rhombohedral lithium nickel oxide (at 4 GPa) was studied in r²SCAN, where its net moment equals 0.25 μB per atom.

L12 PdCu3 [Pm-3m] (-1.5% uniaxial strain along [110]) was studied in OFR2 (remark: doubtful: the k-mesh, or the interpolation on it, may be too coarse), where its density of states within about 0.2 eV of the Fermi level equals 0.374 states/eV per atom and its mean Fermi velocity equals 6.976 10⁵ m/s.

Within HSE06, rhombohedral Li2 O6 Si1 Te1 [R3, #146] is found to have an energy of formation of -1.93 eV per atom.

Within r²SCAN, orthorhombic Ag2 Al1 Cu2 [Imm2, #44] is found to have a longest distance from Al to its first shell of neighbours of 2.990 Å.

rhombohedral F6 Sc1 Tl1 [R$\bar{3}$, #148] was studied in SevenNet-0 (machine-learned potential), where its bulk modulus equals 29 GPa.

Ag6Cu3AlIn2 [C2/m] was studied in GGA-PBEsol, where its calculated band gap equals 0.00 eV.

tetragonal ordered Cs$_{0.5}$K$_{0.5}$HCl$_{2}$ [I422, #97] (on the lattice of CsKH2Br4) was studied in HSE06, where its calculated smallest direct gap equals 6.163 eV.

ZrSnSe2Te2 [P2/m] (on the lattice of TiSnSe2Te2) was studied in rVV10, where its mean distance to the nearest neighbour equals 2.808 Å and its mean distance from the Zr site to its 6 nearest neighbours equals 2.773 Å.

SrTiH4 [R-3m] (at 4 GPa) was studied in WC, where its density of states within about 0.2 eV of the Fermi level equals 0.339 states/eV per atom.

tetragonal Ta1 V7 [I4/mmm, #139] (at 12 GPa) was studied in r²SCAN, where its volume equals 13.1 Å³ per atom.

orthorhombic O9 P2 Pt4 [Pnma, #62] was studied in r²SCAN, where its hole mass (harmonic mean over directions) equals 1.628 m_e.

cubic Cd1 K1 Rb1 Te1 [F$\bar{4}$3m, #216] was studied in LDA, where its lowest optical phonon at the zone centre (negative if imaginary) equals 45.90 cm⁻¹.

Within r²SCAN, rhombohedral Cu2 Pd7 Sr3 [R$\bar{3}$m, #166] (at 2.5 GPa) is found to have a volume of 18.4 Å³ per atom.

Within revTPSS, trigonal As1 Ga4 N2 P1 [P3m1, #156] (P3m1 order with 10% unlike pairs) (remark: doubtful: it includes the strain energy of another functional's geometry) is found to have an energy of formation of -0.13 eV per atom.

Within r²SCAN, monoclinic Hg1 Pb3 Se6 Sn2 [C2/m, #12] is found to have an elastic Debye temperature of 181.3 K.

Within r²SCAN, MgZn3Se4 [Cc] is found to have a hole mass (harmonic mean over directions) of 0.369 m_e and an energy relative to the Cm order with 42% unlike pairs of -1.218 meV/atom.

Within HSE06+D3(BJ), triclinic C$_{10}$H$_{12}$O$_{8}$ [P$\bar{1}$, #2] (at 3 GPa) (remark: doubtful) is found to have a hole mass (harmonic mean over directions) of 3.909 m_e.

Within GGA-PBEsol, tetragonal zinc tin antimonide [I$\bar{4}$2d, #122] (+2.4% uniaxial strain along [110]) is found to have a volume of 31.4 Å³ per atom.

YScO4 [Cm] (+1% biaxial strain in the (001) plane, other dimensions held) was studied in HSE06, where its mean distance to the nearest neighbour equals 1.923 Å, its shortest distance from O to its first shell of neighbours equals 1.450 Å and its longest distance from O to its first shell of neighbours equals 2.275 Å.

cubic Al4 Co1 O8 Zn1 [F$\bar{4}$3m, #216] was studied in r²SCAN, where its energy of formation equals -2.81 eV per atom.

Rb2MgIBr3 [Immm] (at 6 GPa) was studied in GGA-PBEsol, where its volume equals 29.8 Å³ per atom.

Within N12, tetragonal O6 Pt1 Si1 Sr2 [I4/m, #87] is found to have a shear modulus (Hill average) of 74.81 GPa, a Young's modulus (Hill average) of 198.2 GPa, an elastic constant C11 of 329.7 GPa, an elastic constant C12 of 114.5 GPa and an elastic constant C13 of 148.2 GPa.

tetragonal B2 Ce3 N3 Ni2 [I4/mmm, #139] (+1% biaxial strain in the (001) plane, other dimensions held) was studied in GGA-PBEsol, where its calculated band gap equals 0.00 eV.

Within vdW-DF-C09, monoclinic ordered SrAl$_{1.5}$Ga$_{0.5}$Se$_{4}$ [Pm, #6] (remark: doubtful: it includes the strain energy of another functional's geometry) is found to have an energy of formation of -1.29 eV per atom.

Within r2SCAN+D3(BJ)-ATM, monoclinic C$_{4}$H$_{4}$S$_{2}$ [P2$_{1}$, #4] (remark: doubtful) is found to have a hole mass (harmonic mean over directions) of 3.599 m_e.

tetragonal ordered Sr$_{0.5}$Ca$_{0.5}$Te$_{2}$ [P4/nbm, #125] was studied in LAK, where its calculated smallest direct gap equals 1.480 eV.

monoclinic Ca2 Si1 Te4 [P2$_{1}$/m, #11] was studied in TM (remark: doubtful), where its mean electron mass equals 0.42 electron masses.

CoPd2Pt4 [R3m] was studied in EAM (force field), where its elastic constant C44 equals 58.98 GPa, its Poisson's ratio (Hill average) equals 0.381, its longitudinal speed of sound in a polycrystal equals 4.473 km/s, its transverse speed of sound in a polycrystal equals 1.964 km/s and its elastic Debye temperature equals 271.5 K.

FrMnSb [P4/nmm] was studied in GGA-PBEsol (remark: without LO-TO splitting), where its top optical phonon equals 192 cm⁻¹.

trigonal Se4 Ta1 Te2 W2 [P3m1, #156] was studied in rVV10, where its energy of formation equals -0.31 eV per atom.

hexagonal Co1 Ga3 Ge2 Sc3 [P$\bar{6}$2m, #189] was studied in HSE12s, where its calculated band gap equals 0.00 eV.

orthorhombic C$_{13}$H$_{6}$F$_{4}$O$_{4}$Te [P2$_{1}$2$_{1}$2$_{1}$, #19] was studied in r2SCAN+D3(BJ), where its volume equals 11.4 Å³ per atom.